Formula & Space group & Case & Theory & Seebeck coefficient S at T = 300 K and doping concentration 1e+18 cm⁻³ [uV/K] & Seebeck coefficient S at T = 300 K and doping concentration 1e+19 cm⁻³ [uV/K] & Seebeck coefficient S at T = 300 K and doping concentration 1e+20 cm⁻³ [uV/K] & Seebeck coefficient S at T = 300 K and doping concentration 1e+21 cm⁻³ [uV/K] \\
\hline
BaBiO(BO₃) & No. 62 & mobile electrons & r2SCAN+SOC & -580 & -384 & -204 & -99 \\